First-principles data

Q: What does r²SCAN give for Mg$_{2}$WO$_{5}$ (space group Cmcm, orthorhombic)?
A: The heat of formation is -2.66 eV/atom.

Task: estimate the r²SCAN result for PdHf$_{8}$Ge$_{4}$Te$_{8}$ (space group P3m1, trigonal).
Answer: heat of formation -0.82 eV/atom

Q: What does r2SCAN+U give for Mn8Sb15AsO33 (space group Pm)?
A: The heat of formation is -1.64 eV/atom.

Task: estimate the HSE result for InGa$_{3}$O$_{3}$N$_{2}$ (space group P6$_{3}$/mmc, hexagonal).
Answer: heat of formation -1.21 eV/atom

Q: What does r2SCAN+rVV10 give for InAlTe2 (space group C2/c)?
A: The heat of formation is -0.40 eV/atom.

Q: What does r2SCAN+rVV10 give for GaCsGe4Se10 (space group I-4)?
A: The heat of formation is -0.49 eV/atom.

Task: estimate the LDA result for Zr3N (space group P6322).
Answer: heat of formation -1.11 eV/atom

Q: What does r²SCAN give for Ba$_{3}$MgAu$_{5}$ (space group Pnma, orthorhombic)?
A: The heat of formation is -0.75 eV/atom.